Computed values

r2SCAN+rVV10 run on AlMe2Cl on the clean, unpassivated TaC(100) surface, undissociated, 0.78 molecules/nm² (remark: this method missed its lab check) finished: adsorption energy (against half a free [AlMe2Cl]2 molecule) = -1.71 eV
transition-state theory on r2SCAN+rVV10 run on a-HfO2 with an OH site density of 6.7 sites/nm², 1,2,4-triazole adsorbed, cell footprint 1.19 nm², gas pressure set to 10 Pa (remark: not checked against measurements; one patch of a glass that a learned potential made) finished: log10 of the equilibrium fractional coverage by the intact molecule, ignoring reactions (250 °C) = -0.1